Computed values

Within r2SCAN meta-GGA, a Ga atom (bonded to 4 O; 3.70 Å from the defect) at an O vacancy holding one H (charge -1; as H on metal; the missing O was bonded to 2 In and 1 Zn; nearest metals Zn at 1.7 Å, In at 1.7 Å, In at 2.3 Å, Zn at 3.2 Å and In at 3.3 Å) in reduced-density amorphous InGaZnO4 (ρ = 5.53 g cm⁻³) (remark: not checked against measurements; a learned potential made the glass; metals trap two of the electrons, and in HSE06 such forms are almost never as stable as charge +1; without the cell's charged background, about 0.2 eV higher per unit of positive charge; with the core hole its sign may differ) is found to have an initial-state Ga 1s core-level binding energy shift relative to the Ga average in the defect-free film of 0.33 eV and a defect-induced initial-state shift in the Ga 1s binding energy of the same atom of -0.18 eV.